| formula | system | functional | remark | result |
|---|---|---|---|---|
| Σ85 (920)[001] symmetric tilt grain boundary in fcc Cu | - | DFT (PBEsol) | the same calculation in r2SCAN missed its lab check | GB energy 1.026 J/m^2 |
| (32-51) boundary between twin-related grains of WC-type MoP | - | r2SCAN meta-GGA | not checked against measurements | GB energy 1.886 J/m^2; area-normalised excess volume 0.30 Å |
| the Σ57 (445)[1-10] symmetric tilt grain boundary in bcc W | - | RPBE | the same calculation in r2SCAN missed its lab check | GB energy 2.395 J/m^2 |
| Ag (FCC) Sigma 13 (510) STGB with tilt axis [001] | - | RPBE | the same calculation in r2SCAN missed its lab check | GB energy 0.434 J/m^2 |
| (0001) twin boundary in TaN of WC structure type | - | DFT (PBEsol) | not checked against measurements | GB energy 0.285 J/m^2 |
| Σ85 (760)[001] symmetric tilt grain boundary in fcc Al | - | r2SCAN meta-GGA | this method missed its lab check | GB energy 0.378 J/m^2; area-normalised excess volume 0.17 Å |
| the Σ31 (651)[-111] symmetric tilt grain boundary in rock-salt TiN | - | r2SCAN meta-GGA | not checked against measurements | GB energy 2.243 J/m^2; area-normalised excess volume 0.45 Å |
| Σ19 (116)[1-10] symmetric tilt grain boundary in CsCl-type RuAl | - | RPBE | not checked against measurements | GB energy 1.402 J/m^2 |
| Σ3 (110) twist grain boundary in fcc Ir | - | RPBE | the same calculation in r2SCAN missed its lab check | GB energy 1.195 J/m^2 |
| (31-43) twin boundary in hcp Hf | - | RPBE | the same calculation in r2SCAN missed its lab check; may depend on the cell's size; the boundary is a wide layer | GB energy 0.855 J/m^2 |
| Σ73 (1 1 12)[1-10] symmetric tilt grain boundary in bcc Mo | - | DFT (PBEsol) | the same calculation in r2SCAN missed its lab check; may depend on the cell's size | GB energy 1.596 J/m^2 |
| (-301) TB in monoclinic HfO2 | - | r2SCAN meta-GGA | not checked against measurements; a lower structure may exist | GB energy 1.717 J/m^2; excess volume normalized by grain boundary area 0.56 Å |
| asymmetric 52.2° grain boundary (5 -11 3)/(-5 -9 7) (Σ31) in fluorite NiSi2 | - | RPBE | not checked against measurements | GB energy 0.81 J/m^2 |
| (411) twin/matrix interface in β-Sn | - | DFT (PBEsol) | the same calculation in r2SCAN missed its lab check; sensitive to the k-points | GB energy 0.240 J/m^2 |
| asymmetric 40.5° grain boundary (5 -14 3)/(-5 -13 6) (Σ23) in CsCl-type OsAl | - | DFT (PBEsol) | not checked against measurements; a lower structure may exist | GB energy 1.6 J/m^2 |
| Σ15 (5-12)[11-2] symmetric tilt grain boundary in CsCl-type IrAl | - | r2SCAN meta-GGA | not checked against measurements | GB energy 1.576 J/m^2; area-normalised excess volume 0.51 Å |
| the asymmetric 113° grain boundary (-1 0 2)/(0 2 -1) in MnP-type NiSi | - | RPBE | not checked against measurements | GB energy 1.06 J/m^2 |
| Σ85 (920)[001] symmetric tilt grain boundary in fcc Rh | - | RPBE | the same calculation in r2SCAN missed its lab check | GB energy 1.486 J/m^2 |
| the (10-14)[1-210] symmetric tilt grain boundary in hcp Ru | - | RPBE | the same calculation in r2SCAN missed its lab check | GB energy 1.696 J/m^2 |
| the Σ43 (335)[1-10] symmetric tilt grain boundary in bcc Ta | - | DFT (PBEsol) | the same calculation in r2SCAN missed its lab check; a lower structure may exist; may depend on the cell's size | GB energy 0.976 J/m^2 |
| (31-43) twin boundary in hcp Os | - | RPBE | the same calculation in r2SCAN missed its lab check | GB energy 2.428 J/m^2 |
| asymmetric (-4 -3 5)/(-1 0 1) interface between θ-CuAl2 grains misoriented by 37° | - | DFT (PBEsol) | not checked against measurements; a lower structure may exist | GB energy 0.41 J/m^2 |
| Σ51 (117)[1-10] symmetric tilt grain boundary in rock-salt MgO | - | r2SCAN meta-GGA | not checked against measurements | GB energy 2.053 J/m^2; excess volume normalized by grain boundary area 1.30 Å |
| rock-salt TaC Σ3 (11-1)/(-1-15)[1-10] asymmetric tilt grain boundary | - | DFT (PBEsol) | not checked against measurements | GB energy 2.092 J/m^2 |
| Σ43 (335)[1-10] symmetric tilt grain boundary in fluorite CoSi2 | - | RPBE | not checked against measurements; may include another fault beside the boundary; a lower structure may exist; may depend on the cell's size | GB energy 0.946 J/m^2 |
| [1-10] symmetric tilt Σ51(551) GB in face-centred cubic Au | - | RPBE | the same calculation in r2SCAN missed its lab check; a lower structure may exist | GB energy 0.268 J/m^2 |
| symmetrical tilt grain boundary (11-22)[1-100] in hcp rhenium | - | DFT (PBEsol) | the same calculation in r2SCAN missed its lab check | GB energy 0.634 J/m^2 |
| Σ3(771)/(113)[1-10] asymmetric tilt GB in diamond cubic Si | - | HSE06 hybrid DFT | not checked against measurements | GB energy 0.404 J/m^2 |
| Σ3(22-1)/(001)[1-10] asymmetric tilt GB in diamond cubic Ge | - | r2SCAN meta-GGA | not checked against measurements | GB energy 0.549 J/m^2; excess volume normalized by grain boundary area 0.13 Å |
| asymmetric 76° grain boundary (-1 -5 2)/(-1 1 0) in C49 ZrSi2 | - | DFT (PBEsol) | not checked against measurements | GB energy 1.29 J/m^2 |
| Σ59 (553)[1-10] symmetric tilt grain boundary in rock-salt TiC | - | r2SCAN meta-GGA | not checked against measurements | GB energy 2.516 J/m^2; area-normalised excess volume 0.41 Å |
| (021) twin boundary of C54-structured TiSi2 | axis convention a < b < c | r2SCAN meta-GGA | not checked against measurements | GB energy 1.29 J/m^2; area-normalised excess volume 0.16 Å |